Crystal  Functional  Zr-Br separation at the saddle point for the dissociating bond [Å]  d_TS(Br-Al), forming bond [Å]  ν_imag of the transition state (magnitude, slab frozen) [cm^-1]  Total net Bader charge of the adsorbed species in the TS geometry [e]  ZPE correction to the forward barrier [eV]
surface reaction ZrBr4* + AlCl2* → AlBrCl2* + ZrBr3* on Al-terminated D0_23-ZrAl3(110)  rev-vdW-DF2  3.11  2.55  22  -1.61  -0.01